First-principles data

Within rev-vdW-DF2, IrF₆ on F/Ir(111) at an F precoverage of 9.7 atoms/nm² (in-plane cell area 1.03 nm²) is found to have a shortest bond from adsorbate F to surface Ir of 2.09 Å and a longest Ir-F bond length within the adsorbate of 2.00 Å.